{"compound": "amorphous phase of In-Ga-Zn-O with 2:3:1 cation stoichiometry", "system": "Zn atom (neighbours O at 1.93, 1.98 and 2.04 Å; H at 1.70 Å; nearest metal In at 2.88 Å; 1.7 Å from the defect) at an O vacancy holding one H (charge -1; as H on metal; the missing O was bonded to 2 In, 1 Ga and 1 Zn; nearest metals In at 1.7 Å, Zn at 2.2 Å, Ga at 2.3 Å, In at 3.1 Å and Ga at 3.4 Å)", "method": "r²SCAN", "remark": "not checked against measurements; a learned potential made the glass; it may ionize in a larger cell; metals trap two of the electrons, and in HSE06 such forms are almost never as stable as charge +1; without the cell's charged background, about 0.2 eV higher per unit of positive charge; with the core hole its sign may differ", "initial-state Zn 1s binding energy relative to the average for zinc in the defect-free film [eV]": 0.06, "initial-state Zn 1s core-level shift (CLS) from the same atom's binding energy in the pristine structure [eV]": 0.51}
{"compound": "amorphous phase of In-Ga-Zn-O with 1:4:1 cation stoichiometry", "system": "Zn atom (neighbours O at 1.91, 1.97 and 2.01 Å; H at 1.71 Å; nearest metal Zn at 2.71 Å; 1.71 Å from the defect) at an O vacancy holding one H (charge +1; as H on metal; the missing O was bonded to 1 In, 1 Ga and 2 Zn; nearest metals Zn at 1.9 Å, Zn at 1.9 Å, In at 2.2 Å, Ga at 2.5 Å and Ga at 3.6 Å)", "method": "r²SCAN", "remark": "not checked against measurements; a learned potential made the glass; without the cell's charged background, about 0.2 eV higher per unit of positive charge; with the core hole its sign may differ", "initial-state Zn 1s binding energy relative to the average for zinc in the defect-free film [eV]": 0.93, "initial-state Zn 1s core-level shift (CLS) from the same atom's binding energy in the pristine structure [eV]": 0.95}
{"compound": "amorphous In-Zn oxide (In:Zn = 2:1)", "system": "Zn atom (bonded to 4 O; 3.93 Å from the defect) at an O vacancy holding two H (charge +2; as one H on metal and a hydroxyl; the missing O was bonded to 1 In and 2 Zn; nearest metals Zn at 1.7 Å, In at 2.1 Å, Zn at 2.5 Å, In at 3.4 Å and In at 3.5 Å)", "method": "r²SCAN", "remark": "not checked against measurements; a learned potential made the glass; without the cell's charged background, about 0.2 eV higher per unit of positive charge; with the core hole its sign may differ", "initial-state Zn 1s binding energy relative to the average for zinc in the defect-free film [eV]": -0.13, "initial-state Zn 1s core-level shift (CLS) from the same atom's binding energy in the pristine structure [eV]": 0.07}
{"compound": "a-GaZnO (Ga:Zn = 1:1)", "system": "Zn atom (bonded to 5 O; to 4 O without the defect; 2.64 Å from the defect) at interstitial H (charge -1; as a hydroxyl; nearest metals Zn at 2.4 Å, Ga at 2.4 Å, Zn at 2.4 Å, Zn at 2.6 Å and Ga at 3.2 Å)", "method": "r²SCAN", "remark": "not checked against measurements; a learned potential made the glass; metals trap two of the electrons; includes a lasting rearrangement of the glass; without the cell's charged background, about 0.2 eV higher per unit of positive charge; with the core hole its sign may differ", "initial-state Zn 1s binding energy relative to the average for zinc in the defect-free film [eV]": -0.40, "initial-state Zn 1s core-level shift (CLS) from the same atom's binding energy in the pristine structure [eV]": -0.40}
{"compound": "amorphous phase of In-Ga-Zn-O with 2:1:3 cation stoichiometry", "system": "Zn atom (bonded to 4 O; 3.82 Å from the defect) at an O vacancy (charge 0; the missing O was bonded to 2 In, 1 Ga and 1 Zn; nearest metals In at 1.7 Å, Zn at 1.9 Å, Ga at 2.1 Å, In at 2.7 Å and Zn at 3.7 Å)", "method": "r²SCAN", "remark": "not checked against measurements; a learned potential made the glass; with the core hole its sign may differ", "initial-state Zn 1s binding energy relative to the average for zinc in the defect-free film [eV]": -0.05, "initial-state Zn 1s core-level shift (CLS) from the same atom's binding energy in the pristine structure [eV]": -0.05}
{"compound": "a-GaZnO (Ga:Zn = 1:2)", "system": "Zn atom (bonded to 4 O; 2.45 Å from the defect) at interstitial H (charge -1; as a hydroxyl; nearest metals Ga at 2.3 Å, Zn at 2.4 Å, Ga at 2.6 Å, Ga at 2.7 Å and Zn at 2.8 Å)", "method": "r²SCAN", "remark": "not checked against measurements; a learned potential made the glass; it may ionize in a larger cell; metals trap two of the electrons, and in HSE06 such forms are almost never as stable as charge +1; without the cell's charged background, about 0.2 eV higher per unit of positive charge; with the core hole its sign may differ", "initial-state Zn 1s binding energy relative to the average for zinc in the defect-free film [eV]": 0.05, "initial-state Zn 1s core-level shift (CLS) from the same atom's binding energy in the pristine structure [eV]": -0.24}
{"compound": "amorphous phase of In-Ga-Zn-O with 1:1:2 cation stoichiometry", "system": "Zn atom (bonded to 4 O; 2.46 Å from the defect) at interstitial H (charge -1; as a hydroxyl; nearest metals Ga at 2.3 Å, Zn at 2.5 Å, Ga at 2.5 Å, Ga at 2.8 Å and Zn at 3.0 Å)", "method": "r²SCAN", "remark": "not checked against measurements; a learned potential made the glass; metals trap two of the electrons, and in HSE06 such forms are almost never as stable as charge +1; includes a lasting rearrangement of the glass; without the cell's charged background, about 0.2 eV higher per unit of positive charge; with the core hole its sign may differ", "initial-state Zn 1s binding energy relative to the average for zinc in the defect-free film [eV]": -0.40, "initial-state Zn 1s core-level shift (CLS) from the same atom's binding energy in the pristine structure [eV]": -0.62}
{"compound": "non-crystalline InGaZnO4 formed by cooling at 3 kelvin per picosecond", "system": "Zn atom (bonded to 4 O; 2.81 Å from the defect) at an O vacancy (charge +2; the missing O was bonded to 1 Ga and 2 Zn; nearest metals Zn at 2.2 Å, Ga at 2.7 Å, Zn at 2.8 Å, Zn at 3.0 Å and Ga at 3.5 Å)", "method": "r²SCAN", "remark": "not checked against measurements; a learned potential made the glass; includes a lasting rearrangement of the glass; without the cell's charged background, about 0.2 eV higher per unit of positive charge; with the core hole its sign may differ", "initial-state Zn 1s binding energy relative to the average for zinc in the defect-free film [eV]": -0.26, "initial-state Zn 1s core-level shift (CLS) from the same atom's binding energy in the pristine structure [eV]": -0.22}
{"compound": "amorphous In-Zn oxide (In:Zn = 1:5)", "system": "Zn atom (bonded to 4 O; to 5 O without the defect; 3.57 Å from the defect) at interstitial H (charge -1; as H on metal; nearest metals Zn at 1.7 Å, Zn at 1.8 Å, Zn at 2.2 Å, Zn at 2.7 Å and Zn at 2.7 Å)", "method": "r²SCAN", "remark": "not checked against measurements; a learned potential made the glass; usually not the lowest form at this charge; without the cell's charged background, about 0.2 eV higher per unit of positive charge; with the core hole its sign may differ", "initial-state Zn 1s binding energy relative to the average for zinc in the defect-free film [eV]": -0.16, "initial-state Zn 1s core-level shift (CLS) from the same atom's binding energy in the pristine structure [eV]": -0.14}
{"compound": "amorphous phase of In-Ga-Zn-O with 2:1:2 cation stoichiometry", "system": "Zn atom (bonded to 4 O; 3.26 Å from the defect) at interstitial H (charge +1; as a hydroxyl; nearest metals Zn at 2.5 Å, In at 2.6 Å, In at 2.7 Å, Zn at 2.9 Å and In at 3.1 Å)", "method": "r²SCAN", "remark": "not checked against measurements; a learned potential made the glass; without the cell's charged background, about 0.2 eV higher per unit of positive charge; with the core hole its sign may differ", "initial-state Zn 1s binding energy relative to the average for zinc in the defect-free film [eV]": -0.52, "initial-state Zn 1s core-level shift (CLS) from the same atom's binding energy in the pristine structure [eV]": 0.03}
{"compound": "amorphous In-Zn oxide (In:Zn = 1:3)", "system": "Zn atom (bonded to 4 O; 3.99 Å from the defect) at an O vacancy holding one H (charge -1; as H on metal; the missing O was bonded to 3 In and 1 Zn; nearest metals In at 1.6 Å, In at 2.0 Å, Zn at 2.3 Å, In at 2.7 Å and In at 3.6 Å)", "method": "r²SCAN", "remark": "not checked against measurements; a learned potential made the glass; it may ionize in a larger cell; metals trap two of the electrons, and in HSE06 such forms are almost never as stable as charge +1; without the cell's charged background, about 0.2 eV higher per unit of positive charge; with the core hole its sign may differ", "initial-state Zn 1s binding energy relative to the average for zinc in the defect-free film [eV]": -0.10, "initial-state Zn 1s core-level shift (CLS) from the same atom's binding energy in the pristine structure [eV]": -0.09}
{"compound": "a-GaZnO (Ga:Zn = 1:5)", "system": "Zn atom (bonded to 4 O; 2.82 Å from the defect) at an O vacancy (charge 0; the missing O was bonded to 1 Ga and 3 Zn; nearest metals Ga at 1.5 Å, Zn at 1.6 Å, Zn at 2.7 Å, Zn at 2.8 Å and Zn at 3.1 Å)", "method": "r²SCAN", "remark": "not checked against measurements; a learned potential made the glass; with the core hole its sign may differ", "initial-state Zn 1s binding energy relative to the average for zinc in the defect-free film [eV]": 0.66, "initial-state Zn 1s core-level shift (CLS) from the same atom's binding energy in the pristine structure [eV]": 0.05}
{"compound": "amorphous phase of In-Ga-Zn-O with 2:1:1 cation stoichiometry", "system": "Zn atom (bonded to 4 O; 2.92 Å from the defect) at an O vacancy (charge +2; the missing O was bonded to 1 In, 2 Ga and 1 Zn; nearest metals In at 1.9 Å, Ga at 2.2 Å, Zn at 2.2 Å, Ga at 2.3 Å and Zn at 2.9 Å)", "method": "r²SCAN", "remark": "not checked against measurements; a learned potential made the glass; without the cell's charged background, about 0.2 eV higher per unit of positive charge; with the core hole its sign may differ", "initial-state Zn 1s binding energy relative to the average for zinc in the defect-free film [eV]": 0.00, "initial-state Zn 1s core-level shift (CLS) from the same atom's binding energy in the pristine structure [eV]": -0.17}
{"compound": "amorphous phase of In-Ga-Zn-O with 1:1:4 cation stoichiometry", "system": "Zn atom (bonded to 5 O; to 4 O without the defect; 2.43 Å from the defect) at interstitial H (charge +1; as a hydroxyl; nearest metals Zn at 2.4 Å, Zn at 2.4 Å, Zn at 2.5 Å, Zn at 2.7 Å and In at 2.7 Å)", "method": "r²SCAN", "remark": "not checked against measurements; a learned potential made the glass; without the cell's charged background, about 0.2 eV higher per unit of positive charge; with the core hole its sign may differ", "initial-state Zn 1s binding energy relative to the average for zinc in the defect-free film [eV]": 0.12, "initial-state Zn 1s core-level shift (CLS) from the same atom's binding energy in the pristine structure [eV]": 0.11}
{"compound": "a-InZnO (In:Zn = 1:2)", "system": "Zn atom (bonded to 5 O; to 4 O without the defect; 2.72 Å from the defect) at interstitial H (charge -1; as a hydroxyl; nearest metals Zn at 2.5 Å, Zn at 2.7 Å, In at 2.8 Å, Zn at 2.8 Å and In at 3.1 Å)", "method": "r²SCAN", "remark": "not checked against measurements; a learned potential made the glass; it may ionize in a larger cell; metals trap two of the electrons, and in HSE06 such forms are almost never as stable as charge +1; includes a lasting rearrangement of the glass; without the cell's charged background, about 0.2 eV higher per unit of positive charge; with the core hole its sign may differ", "initial-state Zn 1s binding energy relative to the average for zinc in the defect-free film [eV]": -0.24, "initial-state Zn 1s core-level shift (CLS) from the same atom's binding energy in the pristine structure [eV]": -0.01}
{"compound": "amorphous phase of In-Ga-Zn-O with 5:1:6 cation stoichiometry", "system": "Zn atom (neighbours O at 1.93, 1.93 and 1.95 Å; H at 1.68 Å; nearest metal In at 3.15 Å; 1.68 Å from the defect) at interstitial H (charge -1; as H on metal; nearest metals Zn at 1.7 Å, In at 1.9 Å, Zn at 2.2 Å, Zn at 3.3 Å and In at 3.5 Å)", "method": "r²SCAN", "remark": "not checked against measurements; a learned potential made the glass; usually not the lowest form at this charge; without the cell's charged background, about 0.2 eV higher per unit of positive charge; with the core hole its sign may differ", "initial-state Zn 1s binding energy relative to the average for zinc in the defect-free film [eV]": 0.17, "initial-state Zn 1s core-level shift (CLS) from the same atom's binding energy in the pristine structure [eV]": 0.17}
{"compound": "amorphous phase of In-Ga-Zn-O with 3:2:1 cation stoichiometry", "system": "Zn atom (bonded to 4 O; 3.52 Å from the defect) at interstitial H (charge -1; as H on metal; nearest metals In at 1.8 Å, Zn at 2.1 Å, Ga at 2.7 Å, Zn at 3.1 Å and Ga at 3.5 Å)", "method": "r²SCAN", "remark": "not checked against measurements; a learned potential made the glass; usually not the lowest form at this charge; without the cell's charged background, about 0.2 eV higher per unit of positive charge; with the core hole its sign may differ", "initial-state Zn 1s binding energy relative to the average for zinc in the defect-free film [eV]": -0.20, "initial-state Zn 1s core-level shift (CLS) from the same atom's binding energy in the pristine structure [eV]": -0.27}
{"compound": "a-GaZnO (Ga:Zn = 5:1)", "system": "Zn atom (bonded to 4 O; 3.76 Å from the defect) at an O vacancy with one H 2.1 Å away (charge -1; as H on metal; the missing O was bonded to 3 Ga; the metals nearest to the vacant site are Ga at 1.5 Å, Ga at 1.7 Å, Ga at 2.5 Å, Ga at 3.5 Å and Zn at 3.5 Å)", "method": "r²SCAN", "remark": "not checked against measurements; a learned potential made the glass; metals trap two of the electrons; without the cell's charged background, about 0.2 eV higher per unit of positive charge; with the core hole its sign may differ", "initial-state Zn 1s binding energy relative to the average for zinc in the defect-free film [eV]": -0.11, "initial-state Zn 1s core-level shift (CLS) from the same atom's binding energy in the pristine structure [eV]": 0.03}